Simulation summary

Calculations on Zr7Ge2C6 [P63/mmc] with r²SCAN yield a density of 6.49 g/cm³, an energy above competing phases of 41 meV/atom, a cohesive energy of 7.10 eV/atom and a states at Fermi level of 0.17 per eV per atom.